When WS3 in Pm-3m, cubic (+0.5% strain applied along the [111] axis) is calculated with DFT (r2SCAN) (remark: doubtful: the k-mesh, or the interpolation on it, may be too coarse), the average volume per atom is 25.4 Å^3/atom.

When AgFeSnSe4 in Imma, orthorhombic is calculated with DFT (PBEsol), the D_calc is 6.457 g/cc, the mean nearest-neighbour distance is 2.463 Å, the cell parameter a is 7.349 Å, the cell parameter along the b axis is 7.722 Å, the unit-cell edge length c is 10.85 Å and the average Fe-site bond length (6 nearest neighbors) is 2.411 Å.